HSE06 gives Hf_Zn in MgZnO2 (No. 26) (ordered alloy) (remark: this charge state isn't settled) a distance from the Hf atom to its nearest neighbour, O (charge +2) of 1.96 Å and a displacement of the Hf atom from the lattice site (charge +2) of 0.11 Å.
HSE06 gives Hf on Cu's site in Cu2O (Pn-3m) (remark: this charge state isn't settled) a distance from the Hf atom to its nearest neighbour, O (charge +3) of 1.99 Å, a displacement of the Hf atom from the lattice site (charge +3) of 1.28 Å, a distance from the Hf atom to its nearest neighbour, O (charge +1) of 1.97 Å and a displacement of the Hf atom from the lattice site (charge +1) of 1.62 Å.
r2SCAN predicts that Hf_Ti in cubic strontium titanium oxide has a distance from the Hf atom to its nearest neighbour, O (charge 0) of 2.02 Å and a displacement of the Hf atom from the lattice site (charge 0) of 0.01 Å.
HSE06 predicts that Hf on Zr's site in monoclinic ZrO2 (P21/c) (remark: this charge state isn't settled) has a distance from the Hf atom to its nearest neighbour, O (charge +2) of 2.05 Å, a displacement of the Hf atom from the lattice site (charge +2) of 0.22 Å, a distance from the Hf atom to its nearest neighbour, O (charge 0) of 2.06 Å and a displacement of the Hf atom from the lattice site (charge 0) of 0.01 Å.
r2SCAN predicts that Hf on Y's site in YAG (Y3Al5O12) (Ia-3d) (remark: this charge state isn't settled) has a distance from the Hf atom to its nearest neighbour, O (charge 0) of 2.24 Å and a displacement of the Hf atom from the lattice site (charge 0) of 0.00 Å.
HSE06 gives Hf_Mg in magnesium monoxide (No. 225) a distance from the Hf atom to its nearest neighbour, O (charge +2) of 2.08 Å, a displacement of the Hf atom from the lattice site (charge +2) of 0.00 Å, a distance from the Hf atom to its nearest neighbour, O (charge 0) of 2.20 Å and a displacement of the Hf atom from the lattice site (charge 0) of 0.00 Å.
HSE06 predicts that Hf_Ta in LiNbO3-type lithium metatantalate has a distance from the Hf atom to its nearest neighbour, O (charge +3) of 1.92 Å, a displacement of the Hf atom from the lattice site (charge +3) of 0.34 Å, a distance from the Hf atom to its nearest neighbour, O (charge -1) of 2.01 Å and a displacement of the Hf atom from the lattice site (charge -1) of 0.01 Å.
r2SCAN predicts that Hf_Ti in anatase titanium(IV) oxide (remark: this charge state isn't settled) has a distance from the Hf atom to its nearest neighbour, O (charge +2) of 1.96 Å and a displacement of the Hf atom from the lattice site (charge +2) of 0.06 Å.
DD-RSH-CAM gives Hf_Ti in lead zirconate titanate 50/50 (No. 160) a distance from the Hf atom to its nearest neighbour, O (charge +2) of 1.95 Å, a displacement of the Hf atom from the lattice site (charge +2) of 0.36 Å, a distance from the Hf atom to its nearest neighbour, O (charge +1) of 2.02 Å, a displacement of the Hf atom from the lattice site (charge +1) of 0.09 Å, a distance from the Hf atom to its nearest neighbour, O (charge 0) of 2.03 Å and a displacement of the Hf atom from the lattice site (charge 0) of 0.06 Å.
HSE06 gives Hf_Sn in tetragonal rutile tin(IV) oxide a distance from the Hf atom to its nearest neighbour, O (charge 0) of 2.09 Å and a displacement of the Hf atom from the lattice site (charge 0) of 0.00 Å.